Formula & Symmetry & System & Functional & Result \\
\hline
rhombohedral BaSrBi2NiTe2O12 & R3 & - & HSE & formation energy from the elements -1.63 eV per atom \\
hexagonal HfCu2Al & P6_3/mmc & v_Cu^{×} defect, 32-atom supercell & r²SCAN & average DOS within approximately ±0.4 eV of the Fermi level 0.375 states/eV per atom \\